Q: What does r2SCAN+rVV10 give for ammonium dithiocarbamate (No. 29)?
A: The number of 3p electrons per sulfur atom in filled states is 4.5 and the barycentre of the filled part of the S 3p band referenced to the valence band edge E_v is -1.67 eV.

Task: estimate the DFT-r2SCAN result for LiTlZn2O4 (I-42m).
Answer: electron mass m* in the basal (ab) plane 0.21 m0 and electron effective mass along c 0.24 m0